Calculated properties

Calculations on Ge₅SSe₂Te₂ (No. 160) with r²SCAN (remark: doubtful: it relaxed to a cell whose proportions differ from the given one's by over 8%) yield an average electron effective mass of 0.24 m_e.

Calculations on CsClF₆ (No. 166) (-2% uniaxial strain along [11-20]) with SCAN+rVV10 yield a calculated E_g^dir of 3.553 eV.

Calculations on the Zn-Y-Mn compound Zn₃Y₂Mn (No. 123) with GGA-PBEsol yield an a-axis length of 3.321 Å, a c of 10.22 Å, a mass per unit volume of 6.321 g/cm3, a mean distance to the closest neighbouring atom of 2.805 Å and an average distance d_avg from Zn to the 12 nearest atoms of 3.006 Å.

Calculations on Rb₂K₂Sr₃CaP₄ (No. 42) with r2SCAN+D3(BJ) yield an average electron effective mass of 0.30 m_e.